{"compound": "Cr3Si-type V3Pt", "method": "DFT-r2SCAN", "largest atomic moment [μB]": 0.71, "magnetisation [T]": 0.00, "size of the spin polarisation at Fermi level [%]": 0.00, "lead of parallel spins over the best other order [meV per magnetic atom]": -19}
{"compound": "Ta4FeGe", "space_group": "P4/mcc", "method": "DFT-r2SCAN", "net magnetic moment [μB/atom]": 0.0}
{"compound": "barium manganese fluoride", "space_group": "Cmc21", "method": "r2SCAN+U", "bulk modulus [GPa]": 58}
{"compound": "MoAl31Sb8As24", "space_group": "Cm", "method": "HSEsol", "volume [Å³/atom]": 24}
{"compound": "Zr2VAl3", "space_group": "R-3m", "method": "DFT-r2SCAN", "largest atomic moment [μB]": 2.08, "magnetisation [T]": 0.00, "size of the spin polarisation at Fermi level [%]": 0.00, "lead of parallel spins over the best other order [meV per magnetic atom]": -346}
{"compound": "NbNi9Sn2", "space_group": "P4/mmm", "system": "He_i", "method": "DFT-r2SCAN", "binding energy of one added He atom [eV]": -4.16, "volume that one added He atom takes up [Å³]": 10.3, "change of the cell's net moment with one He atom added [μB]": 0.00}
{"compound": "Gd4CCl5", "space_group": "C2/m", "method": "DFT-r2SCAN", "formation energy [eV/atom]": -2.0}
{"compound": "Ni2TiAl", "space_group": "Fm-3m", "method": "DFT-r2SCAN", "volume [Å³/atom]": 12}